Formula & Space group & Case & Theory & Result \\
\hline
BaAg2HfO4 & C2/m & - & PBEsol & formation energy -2.02 eV/atom \\
scandium monosulfide & - & thin film exposing the (001) face, approximately 8 Å thick, with In on the outermost Sc sites & PBEsol & density of states within about 0.2 eV of the Fermi level 0.923 states/eV per atom \\